We ran GGA-PBEsol on NbVAu$_8$ (space group Cmmm) and found that its density of states within about 0.2 eV of the Fermi energy is 0.547 states/eV per atom and its maximum site-projected spin moment is 0.000 μ_B.